Computed values

DFT-PBE predicts that Zn substituting for Co in Co2Pd (P-3m1) (25% Zn) has an a-axis lattice constant of 2.670 Å, a lattice constant c of 6.331 Å, an average distance from the impurity site to the 12 nearest atoms of 2.652 Å and a change in average atomic volume of 3.611 %.